r²SCAN-L run on HfZrCr4 [F-43m], neutral missing Hf atom (v_Hf), 24-atom cell, μi = μi(pure element) finished: formation energy = 5.08 eV
r²SCAN-L run on Ca3LaAu4 [Im-3m], neutral La antisite on the Au site (La_Au), 32-atom cell, μi = μi(pure element) (remark: doubtful: it includes the strain energy of another functional's geometry) finished: formation energy = 2.67 eV
PET-OMAD-S (machine-learned potential) run on TaW4Ir5 [P4/mmm], neutral missing Ta atom (v_Ta), 40-atom cell, μi = μi(pure element) finished: formation energy = 2.81 eV
DFT (PBEsol) run on Hf2AlN MAX phase [P63/mmc], neutral N vacancy, 32-atom cell, from the pure elements finished: formation energy = 4.70 eV
optB88-vdW run on Hf2TiCN2 [P-3m1], neutral missing Hf atom (v_Hf), 24-atom cell, μi = μi(pure element) (remark: doubtful: it includes the strain energy of another functional's geometry) finished: formation energy = 5.64 eV
PET-OMAD-S (machine-learned potential) run on Cd5Zn2S6Se [R3m], neutral native Se interstitial (Se_i), 42-atom cell, μi = μi(pure element) finished: formation energy = 1.87 eV
DFT (r2SCAN) run on Mg5MnPt6 [Immm], neutral Pt antisite on the Mg site (Pt_Mg) (site 3 of 3), 24-atom cell, μi = μi(pure element) finished: formation energy = 1.47 eV
hybrid DFT (HSE06) run on LaIrSb [P31m], neutral missing Ir atom (v_Ir) (next to 6 La and 3 Sb), 27-atom cell, μi = μi(pure element) (remark: doubtful: it includes the strain energy of another functional's geometry) finished: formation energy = 0.52 eV
DFT (PBEsol) run on Sr2Zn3Al4Si [P-4m2], neutral H interstitial, 30-atom cell, from the pure elements finished: formation energy = 0.18 eV
PET-OMat-S (machine-learned potential) run on Y6UO12 [R-3], neutral native Y interstitial (Y_i), 38-atom cell, μi = μi(pure element) finished: formation energy = 0.56 eV
hybrid DFT (HSE06) run on Cd2Zn5S6Te [R3m], neutral Cu interstitial defect (Cu_i), 42-atom cell, μi = μi(pure element) (remark: doubtful: it includes the strain energy of another functional's geometry) finished: formation energy = 2.47 eV
DFT (r2SCAN) run on Sr2LaMn2O7 [I4mm], neutral missing O atom (v_O) (site 4 of 5), 48-atom cell, μi = μi(pure element) finished: formation energy = 3.59 eV
r²SCAN+D4 run on InGa3P4 [P-4m2], neutral Ga antisite on the In site (Ga_In), 32-atom cell, μi = μi(pure element) finished: formation energy = -0.38 eV
r²SCAN+rVV10+SOC run on ScTiPd2 [P4/mmm], neutral Ti-on-Sc antisite, 32-atom cell, from the pure elements (remark: doubtful: it includes the strain energy of another functional's geometry) finished: formation energy = 1.01 eV
DFT (PBEsol) run on In2AlP3 [C222], neutral native P interstitial (P_i), 24-atom cell, μi = μi(pure element) finished: formation energy = 2.91 eV
MS-PBEl run on In5Al3Sb8 [Pm], neutral missing Sb atom (v_Sb) (site 8 of 8), 32-atom cell, μi = μi(pure element) (remark: doubtful: it includes the strain energy of another functional's geometry) finished: formation energy = 2.25 eV